With LAK, we obtain for Zr3Al (space group Pm-3m) a density of states within about 0.4 eV of the Fermi energy of 0.760 states/eV per atom.